Simulation summary

Crystal & Symmetry & Case & Method & Cell volume per atom [A^3/atom] \\
\hline
HfZr3Cu2 & P4mm & - & LDA & 17.9 \\
Sc3As2S & Immm, No. 71 & P = 10 GPa & HSE06 & 17.8 \\
BaGeTe2 & R-3m, No. 166 & - & PET-MAD-S 1.6 (machine-learned potential) & 34.9 \\
V2Al3 & P4/m & - & PET-MAD-S 1.6 (machine-learned potential) & 14.3 \\